We ran r2SCAN meta-GGA on Ga2Co3Ho (No. 191) and found that its nearest neighbours (Co–Co) is 2.39 Å, its nearest neighbours (Co–Ga) is 2.45 Å and its nearest neighbours (Ho–Co) is 2.80 Å.